Relaxed structures from a DFT study of Au on Al's site at the Al core of the 90° Shockley partial in AlSb (F-43m)

They can include metastable forms and reference structures, such as a clean host or a free molecule. Learned potentials proposed many of the starting structures, and made any amorphous part.

The defect in the dipole's cell (Al287AuSb288), relaxed in r2SCAN:
576
Lattice="21.3824 -21.4636 0.0156 23.9224 21.4636 -0.0279 0 0 17.4789" pbc="T T T"
Sb 22.287 -18.344 0.016
Al 24.775 -17.431 0.017
Sb 17.076 -14.767 0.021
Sb 24.642 -14.76 0.012
Al 19.598 -13.865 0.021
Sb 11.96 -11.213 0.028
Sb 19.564 -11.182 0.015
Al 22.087 -10.284 0.011
Sb 22.121 -7.605 0.008
Sb 29.574 -7.63 -0.001
Al 32.089 -6.818 0.021
Al 17.09 -6.715 0.001
Al 24.643 -6.696 0.003
Al 9.445 -6.632 0.022
Sb 32.123 -4.19 0.018
Sb 39.454 -4.055 0.039
Sb 24.764 -4.02 0.001
Sb 9.442 -3.91 0.029
Al 4.241 -3.118 0.019
Al 27.289 -3.1 -0.005
Sb 34.187 -0.654 0.012
Sb 41.597 -0.461 0.01
Sb 3.968 -0.434 0.045
Al 1.355 0.459 0.003
Sb 22.989 3.122 -0.009
Sb 38.591 3.067 0.022
Sb 8.302 3.217 0.015
Al 17.997 4.007 -0.006
Al 25.545 4.034 -0.006
Al 41.106 4.013 0.006
Sb 33.328 6.597 0.019
Sb 18.139 6.68 -0.001
Sb 25.68 6.714 -0.003
Sb 10.7 6.891 -0.011
Al 35.871 7.534 0.01
Al 20.655 7.591 -0.004
Al 28.229 7.597 0.002
Sb 13.223 10.293 -0.01
Sb 20.711 10.267 0.001
Sb 28.284 10.288 0
Al 15.726 11.163 0.021
Al 23.223 11.181 -0.005
Al 30.825 11.183 0.012
Sb 23.207 13.862 -0.007
Sb 30.834 13.891 0.001
Al 18.174 14.746 0.009
Al 25.723 14.762 -0.009
Sb 25.641 17.444 -0.015
Al 20.544 18.334 -0.001
Al 34.585 -3.25 0.091
Al 39.017 0.385 0.121
Al 8.963 0.629 0.068
Al 33.31 3.875 0.051
Sb 15.693 13.816 0.052
Sb 13.363 -3.996 2.117
Sb 16.259 -0.445 2.126
Al 18.841 0.446 2.147
Al 26.393 0.469 2.132
Al 11.912 0.697 2.071
Sb 24.032 21.003 2.139
Sb 18.512 -18.338 2.2
Al 21.016 -17.431 2.2
Sb 20.884 -14.757 2.198
Sb 28.363 -14.681 2.186
Al 15.756 -13.916 2.206
Al 23.388 -13.856 2.196
Sb 15.754 -11.211 2.197
Sb 23.343 -11.181 2.192
Sb 30.823 -11.107 2.187
Al 10.694 -10.275 2.212
Al 18.289 -10.297 2.201
Al 25.846 -10.269 2.191
Al 33.358 -10.324 2.191
Sb 33.35 -7.689 2.186
Sb 10.716 -7.556 2.209
Sb 18.33 -7.604 2.201
Sb 25.87 -7.599 2.188
Al 13.276 -6.69 2.159
Al 20.871 -6.71 2.193
Al 28.379 -6.702 2.183
Al 35.823 -6.747 2.248
Sb 5.569 -3.976 2.21
Sb 20.991 -4.028 2.194
Sb 28.473 -4.034 2.178
Al 30.989 -3.167 2.177
Al 15.95 -3.12 2.17
Al 23.535 -3.115 2.181
Al 38.24 -3.054 2.216
Al 8.108 -3.034 2.229
Sb 31.306 -0.499 2.161
Sb 37.606 -0.475 2.202
Sb 23.827 -0.444 2.174
Al 5.237 0.495 2.227
Al 42.869 0.46 2.152
Sb 4.623 3.124 2.196
Sb 19.22 3.104 2.171
Sb 26.806 3.128 2.172
Sb 11.816 3.319 2.19
Al 37.206 3.856 2.207
Al 21.754 4.022 2.171
Al 29.407 3.98 2.171
Al 7.051 4.132 2.191
Al 14.355 4.108 2.191
Sb 37.142 6.583 2.188
Sb 21.899 6.697 2.178
Sb 29.495 6.673 2.18
Sb 14.423 6.759 2.186
Al 32.063 7.523 2.209
Al 16.94 7.602 2.188
Al 24.425 7.611 2.178
Al 9.451 7.722 2.17
Sb 32.092 10.24 2.193
Sb 16.966 10.262 2.194
Sb 24.485 10.293 2.179
Al 19.465 11.171 2.183
Al 27.013 11.194 2.18
Sb 19.437 13.84 2.18
Sb 27.011 13.882 2.177
Al 21.934 14.748 2.175
Al 29.542 14.792 2.183
Sb 21.834 17.419 2.165
Al 24.326 18.326 2.162
Sb 35.799 -4.092 2.297
Sb 34.57 2.97 2.268
Sb 7.93 -0.328 2.364
Al 33.92 0.339 2.429
Sb 12.733 -0.5 4.245
Al 39.104 0.406 4.184
Sb 32.097 -4.24 4.34
Al 12.128 -3.127 4.326
Sb 3.872 -0.455 4.335
Sb 41.676 -0.455 4.339
Sb 27.534 -0.447 4.348
Al 30.059 0.437 4.276
Al 1.321 0.46 4.342
Sb 10.699 6.873 4.345
Sb 22.269 -18.343 4.388
Al 24.754 -17.427 4.399
Sb 17.087 -14.77 4.382
Sb 24.632 -14.757 4.385
Al 19.607 -13.868 4.382
Al 27.117 -13.835 4.388
Sb 11.96 -11.22 4.391
Sb 19.571 -11.187 4.379
Sb 27.074 -11.174 4.378
Al 14.492 -10.284 4.381
Al 22.091 -10.286 4.377
Al 29.569 -10.276 4.376
Sb 14.521 -7.576 4.373
Sb 22.125 -7.608 4.373
Sb 29.571 -7.633 4.37
Al 32.099 -6.866 4.364
Al 17.071 -6.682 4.384
Al 24.642 -6.695 4.371
Al 9.452 -6.601 4.399
Sb 39.496 -4.06 4.359
Sb 17.166 -3.985 4.398
Sb 24.758 -4.021 4.366
Sb 9.471 -3.866 4.412
Al 4.19 -3.133 4.377
Al 19.744 -3.117 4.377
Al 27.281 -3.117 4.358
Sb 20 -0.443 4.391
Al 15.238 0.459 4.409
Al 22.588 0.46 4.363
Sb 15.529 3.125 4.354
Sb 22.987 3.122 4.355
Sb 30.652 3.072 4.381
Sb 38.613 3.073 4.368
Sb 8.209 3.29 4.403
Al 33.308 3.866 4.449
Al 18.042 4.021 4.369
Al 25.543 4.03 4.35
Al 41.125 4.014 4.353
Al 10.66 4.244 4.418
Sb 33.324 6.59 4.416
Sb 18.156 6.69 4.37
Sb 25.68 6.712 4.358
Al 35.872 7.526 4.372
Al 20.667 7.594 4.365
Al 28.228 7.598 4.356
Al 13.218 7.665 4.375
Sb 13.221 10.307 4.371
Sb 20.712 10.265 4.362
Sb 28.285 10.291 4.361
Al 15.732 11.158 4.376
Al 23.221 11.175 4.364
Al 30.827 11.19 4.367
Sb 15.713 13.809 4.385
Sb 23.196 13.851 4.359
Sb 30.84 13.9 4.365
Al 18.193 14.741 4.364
Al 25.707 14.747 4.359
Sb 25.605 17.424 4.35
Al 20.582 18.335 4.351
Al 34.534 -3.296 4.515
Al 8.846 0.721 4.742
Sb 34.079 -0.677 5.006
Al 11.133 0.712 5.948
Sb 31.419 -0.646 6.289
Sb 38.04 -0.482 6.449
Sb 28.458 -4.055 6.547
Al 30.986 -3.267 6.514
Al 38.267 -3.165 6.544
Sb 23.83 -0.44 6.547
Al 26.376 0.484 6.538
Al 42.893 0.462 6.518
Sb 26.782 3.142 6.546
Sb 11.903 3.219 6.503
Al 21.77 4.018 6.548
Al 29.367 4.014 6.534
Sb 14.435 6.738 6.543
Sb 29.478 6.698 6.55
Al 24.428 7.597 6.547
Al 9.456 7.693 6.541
Sb 24.474 10.276 6.549
Al 19.474 11.162 6.547
Al 27 11.161 6.549
Sb 19.449 13.825 6.536
Sb 26.973 13.843 6.546
Al 21.941 14.749 6.546
Al 29.496 14.733 6.544
Sb 21.842 17.422 6.538
Al 24.333 18.332 6.541
Sb 24.071 21.015 6.536
Sb 18.492 -18.343 6.576
Al 21 -17.439 6.579
Sb 20.875 -14.762 6.572
Sb 28.354 -14.689 6.589
Al 15.807 -13.877 6.568
Al 23.38 -13.859 6.573
Sb 15.78 -11.187 6.559
Sb 23.338 -11.184 6.565
Sb 30.826 -11.124 6.559
Al 10.694 -10.282 6.574
Al 18.311 -10.286 6.562
Al 25.84 -10.268 6.561
Al 33.348 -10.3 6.57
Sb 33.35 -7.655 6.57
Sb 10.709 -7.567 6.578
Sb 18.348 -7.6 6.555
Sb 25.867 -7.601 6.557
Al 35.862 -6.821 6.601
Al 13.259 -6.658 6.569
Al 20.884 -6.703 6.557
Al 28.377 -6.714 6.554
Sb 35.842 -4.177 6.638
Sb 5.477 -4.052 6.563
Sb 21.006 -4.024 6.551
Sb 13.318 -3.947 6.582
Al 7.981 -3.096 6.571
Al 15.917 -3.061 6.602
Al 23.546 -3.111 6.551
Sb 7.378 -0.47 6.625
Al 4.902 0.451 6.604
Al 18.783 0.451 6.617
Sb 4.587 3.125 6.578
Sb 19.243 3.106 6.556
Sb 34.763 3.056 6.649
Al 37.311 3.981 6.562
Al 7.032 4.118 6.605
Al 14.395 4.081 6.551
Sb 21.903 6.696 6.55
Sb 37.201 6.671 6.555
Al 16.943 7.609 6.554
Al 32.041 7.557 6.568
Sb 16.969 10.268 6.558
Sb 32.081 10.26 6.557
Sb 16.173 -0.38 6.755
Al 35.567 0.472 6.89
Sb 11.088 -0.472 8.349
Al 11.794 -3.069 8.65
Sb 27.721 -0.434 8.646
Al 30.334 0.447 8.583
Al 39.195 0.422 8.645
Sb 27.091 -11.131 8.749
Al 14.5 -10.304 8.745
Al 29.593 -10.225 8.735
Sb 14.546 -7.608 8.724
Sb 22.13 -7.599 8.744
Sb 29.624 -7.568 8.739
Al 17.092 -6.71 8.743
Al 24.65 -6.686 8.742
Al 32.149 -6.728 8.749
Sb 32.212 -4.058 8.741
Sb 39.509 -4.114 8.714
Sb 17.212 -4.027 8.738
Sb 24.779 -4.007 8.734
Al 19.775 -3.13 8.743
Al 27.31 -3.095 8.728
Sb 41.726 -0.465 8.722
Al 22.636 0.462 8.742
Sb 8.3 3.118 8.72
Sb 22.991 3.126 8.743
Sb 30.687 3.105 8.692
Sb 15.619 3.26 8.748
Al 25.543 4.031 8.74
Al 41.13 4.015 8.746
Al 18.11 4.093 8.742
Al 10.722 4.152 8.683
Sb 33.323 6.631 8.747
Sb 18.191 6.747 8.74
Sb 25.671 6.707 8.74
Sb 10.702 6.799 8.7
Al 35.876 7.54 8.736
Al 13.212 7.638 8.722
Al 20.695 7.628 8.737
Al 28.218 7.579 8.744
Sb 13.217 10.282 8.725
Sb 20.723 10.294 8.739
Sb 28.26 10.263 8.741
Al 15.73 11.137 8.75
Al 30.797 11.144 8.746
Al 23.232 11.186 8.736
Sb 30.773 13.833 8.736
Sb 23.198 13.86 8.736
Al 18.205 14.692 8.724
Al 25.71 14.748 8.735
Sb 25.605 17.425 8.734
Al 20.586 18.316 8.728
Sb 22.259 -18.345 8.773
Al 24.742 -17.426 8.774
Sb 17.083 -14.768 8.762
Sb 24.637 -14.749 8.761
Al 19.606 -13.866 8.76
Al 27.114 -13.793 8.759
Sb 11.962 -11.212 8.761
Sb 19.571 -11.184 8.751
Al 22.092 -10.28 8.75
Al 9.372 -6.712 8.76
Sb 9.286 -4.028 8.759
Al 4.191 -3.138 8.765
Sb 20.088 -0.462 8.754
Al 8.62 0.425 8.784
Al 1.299 0.454 8.802
Sb 38.608 3.068 8.757
Al 33.313 3.925 8.772
Sb 15.713 13.787 8.775
Al 34.748 -3.279 8.879
Sb 3.848 -0.463 8.859
Al 15.019 0.681 9.027
Sb 35.305 -0.67 9.338
Al 12.648 0.715 10.111
Sb 37.895 -0.66 10.708
Sb 13.317 -3.932 10.778
Sb 31.323 -0.483 10.845
Sb 11.926 3.219 10.835
Sb 20.882 -14.754 10.946
Sb 28.369 -14.712 10.918
Al 15.758 -13.919 10.944
Al 23.387 -13.85 10.943
Sb 15.757 -11.215 10.936
Sb 23.348 -11.174 10.934
Sb 30.821 -11.124 10.909
Al 10.697 -10.279 10.947
Al 18.294 -10.305 10.936
Al 25.85 -10.254 10.934
Al 33.348 -10.323 10.92
Sb 33.341 -7.684 10.922
Sb 10.715 -7.566 10.933
Sb 18.342 -7.615 10.932
Sb 25.883 -7.583 10.926
Al 20.88 -6.711 10.93
Al 28.395 -6.682 10.922
Al 13.264 -6.645 10.868
Sb 21.014 -4.029 10.927
Sb 28.5 -4.012 10.915
Al 38.286 -3.298 10.922
Al 31.025 -3.156 10.927
Al 15.945 -3.096 10.899
Al 23.558 -3.108 10.92
Sb 23.903 -0.442 10.904
Al 26.485 0.463 10.869
Al 42.852 0.464 10.94
Sb 4.623 3.118 10.934
Sb 19.247 3.116 10.938
Sb 26.82 3.129 10.912
Al 37.19 3.868 10.928
Al 21.769 4.03 10.934
Al 29.418 3.971 10.922
Al 7.071 4.089 10.866
Al 14.37 4.186 10.888
Sb 37.138 6.591 10.921
Sb 21.904 6.706 10.928
Sb 29.498 6.666 10.921
Sb 14.448 6.819 10.923
Al 32.059 7.537 10.949
Al 16.964 7.63 10.927
Al 24.428 7.609 10.927
Al 9.457 7.7 10.863
Sb 32.088 10.246 10.93
Sb 16.981 10.28 10.937
Sb 24.477 10.288 10.927
Al 19.478 11.18 10.929
Al 27.004 11.177 10.926
Sb 19.442 13.845 10.932
Sb 26.986 13.862 10.925
Al 21.939 14.748 10.926
Al 29.512 14.757 10.926
Sb 21.831 17.42 10.925
Al 24.324 18.326 10.924
Sb 18.509 -18.336 10.956
Al 21.014 -17.429 10.96
Al 35.851 -6.864 11.001
Sb 5.51 -4.018 10.953
Al 8.033 -3.088 10.977
Sb 16.401 -0.453 10.999
Al 18.928 0.447 10.967
Al 5.141 0.469 11.022
Sb 34.535 3.041 11.004
Sb 24.013 21.003 10.956
Sb 35.829 -4.229 11.083
Sb 7.752 -0.402 11.147
Al 33.816 0.446 11.212
Sb 12.427 -0.466 12.594
Al 12.093 -3.099 13.008
Al 38.922 0.43 13.049
Al 10.745 4.234 13.019
Sb 10.713 6.867 13.032
Sb 22.287 -18.34 13.143
Al 24.776 -17.425 13.134
Sb 17.073 -14.778 13.126
Sb 24.641 -14.756 13.127
Al 19.597 -13.874 13.126
Al 27.13 -13.841 13.112
Sb 11.962 -11.212 13.13
Sb 19.568 -11.192 13.119
Sb 27.081 -11.176 13.113
Al 14.49 -10.27 13.108
Al 22.09 -10.288 13.117
Al 29.577 -10.278 13.103
Sb 14.518 -7.559 13.08
Sb 22.131 -7.609 13.111
Sb 29.577 -7.63 13.106
Al 32.1 -6.843 13.107
Al 17.08 -6.701 13.111
Al 24.648 -6.69 13.109
Al 9.451 -6.633 13.124
Sb 32.114 -4.211 13.099
Sb 17.184 -4.015 13.099
Sb 24.777 -4.016 13.103
Sb 9.472 -3.914 13.114
Al 4.202 -3.134 13.142
Al 19.762 -3.128 13.107
Al 27.304 -3.103 13.103
Sb 41.53 -0.462 13.052
Sb 27.625 -0.44 13.097
Al 30.193 0.403 13.092
Al 15.009 0.457 13.095
Al 22.679 0.456 13.11
Sb 15.464 3.12 13.073
Sb 23.006 3.124 13.111
Sb 30.668 3.069 13.131
Sb 38.569 3.094 13.105
Sb 8.302 3.267 13.063
Al 17.992 4.007 13.105
Al 25.56 4.027 13.103
Al 41.111 4.004 13.1
Sb 18.143 6.682 13.114
Sb 25.687 6.708 13.105
Al 35.874 7.536 13.114
Al 20.656 7.594 13.11
Al 28.235 7.589 13.105
Al 13.218 7.687 13.101
Sb 13.216 10.323 13.106
Sb 20.706 10.269 13.115
Sb 28.286 10.282 13.105
Al 15.739 11.133 13.13
Al 23.218 11.177 13.112
Al 30.825 11.181 13.112
Sb 23.194 13.855 13.115
Sb 30.837 13.888 13.103
Al 18.193 14.717 13.126
Al 25.708 14.751 13.111
Sb 25.611 17.43 13.111
Al 20.562 18.335 13.102
Sb 39.488 -4.082 13.159
Al 34.567 -3.283 13.238
Sb 3.899 -0.453 13.186
Sb 20.118 -0.462 13.15
Al 1.325 0.46 13.158
Al 9.08 0.722 13.244
Al 33.292 3.922 13.205
Sb 33.319 6.629 13.158
Sb 15.721 13.772 13.164
Sb 34.135 -0.67 13.586
Au 11.217 0.786 14.587
Sb 31.48 -0.639 15.196
Al 14.296 4.082 15.247
Al 9.482 7.684 15.244
Sb 18.48 -18.343 15.319
Al 20.997 -17.442 15.318
Sb 20.869 -14.765 15.314
Sb 28.384 -14.7 15.304
Al 15.8 -13.867 15.311
Al 23.378 -13.863 15.31
Sb 15.774 -11.176 15.292
Sb 23.335 -11.187 15.304
Sb 30.828 -11.135 15.286
Al 10.7 -10.278 15.32
Al 18.308 -10.288 15.302
Al 25.84 -10.274 15.294
Al 33.347 -10.303 15.307
Sb 33.331 -7.666 15.312
Sb 10.722 -7.559 15.313
Sb 18.348 -7.606 15.292
Sb 25.863 -7.605 15.295
Al 13.268 -6.651 15.282
Al 20.885 -6.712 15.295
Al 28.373 -6.715 15.292
Sb 28.458 -4.053 15.292
Sb 5.562 -4 15.31
Sb 21.012 -4.035 15.286
Sb 13.327 -3.942 15.262
Al 30.987 -3.257 15.292
Al 38.209 -3.173 15.328
Al 8.108 -3.089 15.306
Al 15.928 -3.12 15.292
Al 23.555 -3.117 15.289
Sb 23.878 -0.451 15.296
Sb 37.94 -0.497 15.312
Sb 16.191 -0.442 15.314
Al 18.81 0.447 15.301
Al 42.765 0.447 15.277
Al 5.173 0.494 15.334
Al 26.419 0.474 15.283
Sb 4.658 3.135 15.299
Sb 19.207 3.103 15.29
Sb 26.801 3.136 15.292
Sb 11.773 3.329 15.252
Al 21.751 4.017 15.288
Al 29.386 4.002 15.297
Al 37.282 3.995 15.325
Al 7.109 4.108 15.278
Sb 14.416 6.741 15.276
Sb 21.897 6.695 15.291
Sb 29.488 6.691 15.297
Sb 37.197 6.682 15.299
Al 16.927 7.6 15.297
Al 24.428 7.602 15.289
Al 32.047 7.561 15.33
Sb 16.966 10.259 15.319
Sb 24.485 10.284 15.291
Sb 32.088 10.267 15.305
Al 19.465 11.168 15.301
Al 27.015 11.18 15.291
Sb 19.436 13.837 15.313
Sb 27.007 13.868 15.289
Al 21.929 14.759 15.295
Al 29.538 14.77 15.29
Sb 21.825 17.436 15.295
Al 24.321 18.339 15.291
Sb 23.984 21.015 15.288
Al 35.838 -6.82 15.35
Sb 35.79 -4.183 15.396
Sb 7.826 -0.394 15.361
Sb 34.744 3.081 15.363
Al 35.468 0.482 15.524
Sb 12.079 -0.325 17.139
Sb 27.662 -0.44 17.44
Al 30.27 0.404 17.381
Al 10.702 4.271 17.447
Al 27.12 -13.817 17.479
Sb 27.076 -11.161 17.48
Al 14.498 -10.299 17.483
Al 29.576 -10.276 17.472
Sb 14.54 -7.601 17.457
Sb 17.205 -4.031 17.467
Al 19.77 -3.14 17.471
Al 12.027 -3.031 17.456
Sb 20.072 -0.47 17.46
Al 14.922 0.522 17.46
Al 22.625 0.458 17.459
Sb 30.68 3.071 17.456
Sb 15.446 3.151 17.453
Al 13.227 7.653 17.465
